SevenNet-l3i5 (machine-learned potential) run on Nb-Mo-Co compound Nb2MoCo9 (R3m) finished: C44 = 52.47 GPa, highest zone-center phonon frequency of the computed cell = 285.7 cm-1